Relaxed structures from a DFT study of a Ga dangling bond (backed by three As) near the interface of Al2O3 on In0.5Ga0.5As(110)

They can include metastable forms and reference structures, such as a clean host or a free molecule. Learned potentials proposed many of the starting structures, and made any amorphous part.

A reaction's end (Al60As54FGa30H5In24O90), relaxed in HSE06:
264
Lattice="11.849 0 0 0 12.4576 0 0.4713 -0.3127 30.4117" pbc="T T T"
As 1.678 4.14 0.145
As 1.653 8.235 0.195
As 7.369 8.262 0.192
As 1.654 12.445 0.312
As 7.821 4.131 0.423
Ga 3.126 6.2 0.491
Ga 9.084 1.898 0.642
Ga 8.906 6.45 0.66
Ga 8.961 10.02 0.73
Ga 2.754 10.306 0.825
As 7.763 12.273 0.834
Ga 2.791 2.107 0.861
H 8.591 12.287 2.106
In 0.255 4.137 2.351
In 0.303 8.223 2.441
In 6.147 4.172 2.503
In 6.086 8.221 2.479
In 0.201 12.369 2.495
As 10.519 2.039 2.617
As 4.492 2.126 2.624
As 4.473 6.172 2.586
As 10.467 6.203 2.55
As 10.486 10.25 2.636
As 4.44 10.268 2.61
In 5.873 12.407 2.703
As 1.762 -0.045 4.623
Ga 9.042 2.031 4.641
As 1.725 4.13 4.572
As 7.7 4.119 4.617
Ga 9.076 6.198 4.63
As 1.772 8.23 4.621
As 7.672 8.254 4.584
As 7.64 -0.044 4.667
Ga 3.101 2.067 4.694
Ga 3.16 6.166 4.662
Ga 3.104 10.32 4.692
Ga 9.035 10.327 4.653
In 0.167 -0.031 6.695
As 10.413 2.034 6.713
In 0.157 4.113 6.668
In 6.109 4.113 6.711
As 4.506 6.178 6.729
As 10.416 6.188 6.716
In 0.155 8.263 6.676
In 6.099 8.252 6.682
As 4.512 10.337 6.719
As 10.419 10.35 6.703
In 6.089 -0.028 6.774
As 4.494 2.049 6.751
As 1.76 -0.027 8.777
As 7.693 -0.024 8.835
Ga 9.064 2.047 8.802
Ga 3.119 2.058 8.821
As 1.741 4.122 8.768
As 7.694 4.116 8.803
Ga 3.114 6.195 8.773
Ga 9.063 6.194 8.801
As 1.747 8.274 8.761
As 7.701 8.27 8.76
Ga 3.122 10.347 8.762
Ga 9.058 10.356 8.77
As 4.503 6.19 10.82
In 6.096 8.258 10.825
As 4.53 10.352 10.789
As 10.42 10.363 10.829
In 0.175 -0.018 10.86
In 6.085 -0.003 10.906
As 4.487 2.057 10.907
As 10.422 2.057 10.885
In 0.186 4.115 10.877
In 6.102 4.121 10.887
As 10.442 6.194 10.88
In 0.176 8.287 10.86
Ga 8.978 10.392 12.837
As 1.796 -0.05 12.928
As 1.807 4.121 12.946
Ga 3.16 6.201 12.884
As 1.808 8.293 12.91
As 7.689 8.262 12.899
Ga 3.206 10.364 12.853
As 7.641 0.024 13.002
Ga 3.161 2.037 13.019
Ga 9.03 2.067 12.953
As 7.66 4.15 13.002
Ga 9.072 6.205 12.955
As 4.705 10.446 14.827
In 11.877 -0.078 14.853
As 10.312 10.317 14.863
As 10.481 2.08 14.974
In 12.073 4.121 15.017
As 4.429 6.205 14.995
As 10.504 6.217 15.01
In 6.106 8.223 14.98
In 12.017 8.38 14.956
In 6.046 4.125 15.104
As 4.493 2.041 15.165
In 6.309 0.074 15.304
Ga 3.052 10.47 16.584
Ga 2.635 6.462 16.718
As 1.628 -0.019 16.926
Ga 8.95 10.283 16.927
Ga 2.84 2.087 17.045
As 7.935 3.873 16.969
Ga 9.059 6.052 17.01
H 4.338 8.396 17.034
As 1.515 8.605 17.15
As 7.624 8.088 17.153
Ga 9.608 1.806 17.301
As 1.484 4.285 17.307
As 7.853 0.012 17.439
H 4.987 8.532 17.38
H 7.135 4.046 18.243
F 4.369 10.899 18.161
O 10.317 9.974 18.305
O 3.468 6.591 18.429
O 10.819 2.819 18.471
O 3.371 1.46 18.908
O 9.966 5.539 18.871
O 10.479 0.477 19.038
Al 11.329 4.436 19.12
O 4.939 4.056 19.166
Al 10.946 11.328 19.24
Al 2.077 0.131 19.318
Al 3.743 5.249 19.479
Al 7.011 8.408 19.636
O 5.149 8.942 19.586
Al 3.824 7.803 19.658
Al 9.701 9.088 19.734
O 8.01 9.846 19.683
O 0.755 11.161 19.734
O 8.729 7.636 19.875
Al 4.792 10.667 19.944
Al 11.156 1.81 19.978
Al 4.002 2.661 20.021
O 6.265 11.577 20.052
O 1.087 1.351 20.292
O 2.724 4.043 20.266
Al 8.976 6.007 20.263
O 3.128 11.31 20.283
O 5.92 2.285 20.388
Al 6.211 3.999 20.41
O 0.682 5.69 20.422
O 2.258 8.359 20.387
O 7.325 5.358 20.547
O 4.489 6.457 20.583
Al 1.856 10.111 20.57
O 11.24 8.511 20.681
Al 6.302 0.671 20.765
O 10.926 3.595 20.756
O 10.03 10.716 20.77
Al 8.027 11.178 20.759
Al 0.753 7.383 20.922
O 8.03 0.507 21.108
O 6.671 7.912 21.403
Al 1.607 4.592 21.519
Al 5.926 6.291 21.64
O 10.646 1.177 21.698
O 3.525 2.131 21.7
Al 1.836 1.772 21.819
O 5.426 4.465 21.939
O 9.795 5.907 21.882
Al 11.135 9.929 21.983
O 4.92 10.202 21.998
O 5.241 0.439 22.084
Al 8.988 1.379 22.241
O 1.136 9.946 22.168
Al 10.178 4.175 22.26
O 7.708 10.459 22.383
O 1.106 3.178 22.548
Al 6.351 9.271 22.491
O 8.718 3.111 22.617
O 2.583 5.421 22.726
O 0.532 7.053 22.722
O 1.385 0.484 22.974
Al 4.802 1.959 23.02
Al 10.594 7.133 23.009
Al 11.44 0.402 23.069
O 5.173 6.553 23.203
O 10.391 8.86 23.194
Al 4.732 11.573 23.154
Al 4.278 5.006 23.346
O 10.999 11.225 23.3
O 8.899 0.405 23.715
O 11.099 4.361 23.736
Al 1.929 9.653 23.721
O 2.848 8.165 23.824
O 6.417 1.948 23.917
Al 1.929 6.602 23.927
Al 7.907 11.351 23.937
Al 7.568 3.269 24.123
O 4.242 3.403 24.066
O 6.064 8.738 24.143
O 3.171 10.885 24.122
O 4.066 0.712 24.16
O 6.207 11.652 24.167
Al 0.431 2.964 24.318
O 11.141 1.533 24.379
Al 4.486 7.641 24.392
Al 2.329 0.54 24.489
O 10.094 6.689 24.626
Al 10.683 10.026 24.603
O 6.933 4.737 24.655
O 3.544 6.016 24.911
O 0.662 9.674 24.917
O 2.031 2.211 24.974
O 8.833 10.256 24.952
Al 9.456 1.241 25.233
Al 5.938 0.613 25.27
Al 11.203 5.318 25.269
O 8.792 2.885 25.357
O 0.869 6.383 25.398
Al 3.66 2.766 25.592
O 12.061 3.824 25.868
Al 6.518 8.505 25.854
O 2.038 -0.219 26.044
O 7.674 0.432 25.956
Al 3.307 11.01 25.954
O 7.49 7.007 26.051
Al 9.238 7.016 26.15
O 4.791 8.159 26.11
O 4.978 1.779 26.345
Al 6.825 5.298 26.279
O 4.909 11.466 26.303
O 10.741 10.307 26.378
Al 3.748 5.598 26.635
O 2.962 3.974 26.744
O 10.16 5.632 26.76
O 2.5 9.696 26.808
Al 0.63 9.938 26.765
Al 8.948 10.082 26.776
O 10.048 1.377 26.88
O 7.102 9.8 26.899
O 5.341 5.419 27.055
Al 1.154 6.805 27.143
Al 8.949 3.028 27.152
Al 1.294 3.655 27.261
O 9.42 8.354 27.276
O 2.872 6.951 27.432
O 7.697 4.289 27.482
Al 3.714 8.552 27.501
O 12.127 8.266 27.581
Al 7.889 0.32 27.716
Al 5.733 10.717 27.678
Al 1.741 0.305 27.815
O 0.918 1.959 27.82
O 0.712 5.258 27.951
O 0.479 11.446 27.955
O 9.039 11.443 27.977
Al 4.938 1.191 28.086
Al 11.058 1.832 28.225
O 6.257 -0.146 28.301
O 3.368 0.543 28.256
O 8.011 1.968 28.269
O 10.377 3.483 28.299
Al 10.825 5.189 28.339
O 4.714 9.567 28.464
Al 10.637 8.239 28.606
Al 10.696 11.463 28.762
Al 6.928 3.298 28.855
O 5.412 2.545 29.037
O 10.493 6.59 29.339
O 10.68 0.689 29.49
O 10.567 9.798 29.476
H 4.677 5.897 29.758
